Q: What does transition-state theory on optB88-vdW//r2SCAN+rVV10 give for the reaction O-H* + Hf(NMe2)4 → O-Hf(NMe2)3* + HNMe2 (Hf(NMe2)4 = tetrakis(dimethylamido)hafnium) at a full inhibitor layer of isopropanol (bound by iPrOH + OH* → C3H7O* + H2O; 5.0 per nm²) on amorphous HfO2 with 6.7 OH per nm² (1.19 nm² cell, gas at 10 Pa) (remark: not checked against measurements; from a constrained structure, not a true saddle; one patch of a glass that a learned potential made; with estimated vibrations)?
A: The log10 of the rate constant of the reaction from the adsorbed state in s⁻¹ (250 °C) is -32.5.

Q: What does transition-state theory on ωB97M-V//r2SCAN+rVV10 give for the reaction O-H* + CoCp(CO)2 → O-Co(CO)2* + CpH (CoCp(CO)2 = dicarbonyl(cyclopentadienyl)cobalt) at a full inhibitor layer of acetic acid (bound by AcOH + OH* → C2H3O2* + H2O; 0.7 per nm²) on methylated amorphous SiO2 (a model of SiOCH), with 2.8 Si-CH3 and 1.4 OH per nm² (1.45 nm² cell, gas at 10 Pa) (remark: not checked against measurements; one patch of a glass that a learned potential made; the slab may have a lower form; with estimated vibrations)?
A: The log10 of the rate constant of the reaction from the adsorbed state in s⁻¹ (250 °C) is -15.5.